According to ωB97X-D3(BJ), gaseous Ir(PF3)⁺ (triplet, cation of: (trifluorophosphine)iridium) has an iridium–phosphorus distance of 2.155 Å.

According to ωB97X-D3(BJ), gaseous Ir(PF3)⁻ (singlet, anion of: (trifluorophosphine)iridium) (remark: a ground state's spin is unsure) has an iridium–phosphorus distance of 1.994 Å.